DFT results

formula  symmetry  theory  ΔHf [eV atom⁻¹]
Na4CaSc(PO4)3  R3c  r2SCAN meta-GGA  -2.76
hexagonal W6GaKTe6  P-6  r2SCAN meta-GGA  -0.21